DFT results

## RuAsSe (space group P21/c), (110) surface, 8.2 Å film
hybrid DFT (HSE06) results
electron affinity (EA): 4.62 eV

## orthorhombic YRh2Bi2 (space group Pmmn), (010)-oriented surface, 4.7 Å thin film
DFT (r2SCAN) results
nearest-neighbor distance averaged over all atoms: 2.690 angstrom
film thickness measured between the outermost atomic centers: 2.637 angstrom
min. internuclear distance: 2.578 angstrom

## cubic LaYAuZn (space group F-43m), Ag-for-Au substitution (AgAu), sublattice concentration 1/8
r2SCAN+SOC results
density of electronic states g(E) within roughly 0.4 eV on either side of the Fermi level: 0.804 states/eV per atom

## hexagonal Ta3B2As (space group P63/mmc), neutral Ta self-interstitial (Ta_i), 36-atom host supercell
DFT-PBEsol results
density of electronic states g(E) within roughly 0.4 eV on either side of the Fermi level: 0.296 states/eV per atom

## TiMo2GaC2 (space group P63/mmc), Li substituting for Ga, 1 in 8
DFT (r2SCAN) results
unit cell dimension a: 2.988 angstrom
cell parameter along the c axis: 18.65 angstrom
average bond length at the dopant site (12 nearest neighbors): 2.887 angstrom
relative change in mean atomic volume: -0.025 %

## tetragonal ordered YIn1.5Al1.5N4 (space group P-4), neutral O in an interstitial position (O_i), 32-atom host supercell
DD-r2SCANH results
calculated largest E_g near the Fermi energy: 1.823 eV
calculated electronic gap between occupied and empty levels: 1.823 eV

## monoclinic FeSeS (space group P21/c), neutral Fe-site vacancy (VFe), 24-atom supercell, referenced to the pure elements
SevenNet-l3i5 (machine-learned potential) results
formation energy: 2.20 eV

## orthorhombic SrHfO3 (space group Cmcm)
B3PW91 results
calculated largest E_g near the Fermi energy: 5.822 eV
calculated electronic gap between occupied and empty levels: 5.822 eV
experimental value: SrHfO3 (cubic perovskite, Pm-3m): band gap = 6.1 eV